Simulation summary

When TaOICl (space group C2/m) is calculated with r2SCAN+rVV10, the magnetic moment per atom is 0.00 μB/atom.
We ran r2SCAN meta-GGA on ScTiAl6 (space group Fm-3m) and found that its magnetic moment per atom is 0.00 μB/atom.
We ran r2SCAN+rVV10 on TlSeCN (space group P4/nmm) (remark: without LO-TO splitting) and found that its highest Γ-point phonon frequency is 2054 cm-1.
When Na2ZnTiSe4 (space group I-4) is calculated with at 0 K, r2SCAN+rVV10, the maximum clamped Pockels coefficient r^S is 7.06 pm/V, the n³r^S in the optimum orientation is 87.1 pm/V and the maximum ratio of clamped n³r to the dielectric constant in the field direction is 9.41 pm/V.